| crystal | system | theory | remark | result |
|---|---|---|---|---|
| monoclinic HfO₂ | Co_Hf center, charge -1, spin 2, about C1 symmetry, nucleus: O with 3 Hf at 2.12 to 2.21 Å and 1 Co at 2.26 Å, 2.26 Å from the atom with the most spin | PBEsol on HSE06 geometries | - | ¹⁷O A_iso -9.15 MHz; ¹⁷O anisotropic hfi parameter (A∥ − a)/2 -3.23 MHz; ¹⁷O nuclear quadrupole coupling e²Qq/h -1.27 MHz; site spin magnetisation (Voronoi-cell integration) 0.075 electrons |
| bare Cu(111) | bis(cyclopentadienyl)cobalt adsorbed on a full inhibitor layer of acetylacetone (enol) (bound by Hacac → C5H7O2* + ½ H2; 2.7 per nm²), less one molecule per cell,, 1.48 nm² cell | r²SCAN+rVV10 | not checked against measurements | molecular adsorption energy (negative if bound) -1.06 eV |